First-principles data

Compound & Space group & System & Method & Electronic density of states near the Fermi level (within about 0.2 eV) [states/eV per atom] & Total energy per atom referenced to zero strain [meV atom⁻¹] & Uniaxial normal stress (compression negative) [GPa] \\
\hline
monoclinic Pd$_{4}$AuSn & C2/m, No. 12 & -1.5% [001] uniaxial strain & HSE06 & 0.299 & 1.022 & -1.500 \\